Compound & Symmetry & Method & Result \\
\hline
Y2PtAl3 & R-3m & DFT (r2SCAN) & real dielectric function ε1(633 nm) -7.4; imaginary permittivity ε″ at 633 nm 17 \\
Tl2HgSnTe4 & I-42m & r2SCAN+rVV10 shifted to the HSE06 gap & n(0) 3.67; electronic part of the relative permittivity (εel) 13.5; refractive index at 589 nm 4.14; double refraction at long wavelengths 0.248; 589 nm birefringence 0.902; direct absorption onset at α = 1 μm⁻¹ 1.02 eV \\